| crystal | system | theory | remark | dopant-induced shift of the lowest split conduction-band-edge level in the minority spin channel [eV] | spectral weight, lowest split CBM level (minority spin) [%] | ΔE on doping, 2nd-lowest split CBM level (minority spin) [eV] | minority-spin spectral weight of the second-lowest level of the split conduction band edge [%] |
|---|---|---|---|---|---|---|---|
| 4H-SiC (P63mc) with Mn on 6.25% of the Si sites (3.0×10²¹ cm⁻³) | periodic array of neutral dopants, site beside 4 C (quasi-cubic), at the undoped r2SCAN lattice, site symmetry 3m, no spin-orbit coupling | TASK on r2SCAN geometries | not checked against measurements; another form is close in energy, and other methods may prefer it; the conduction band edge is ill-defined | -0.107 | 62 | 0.022 | 15 |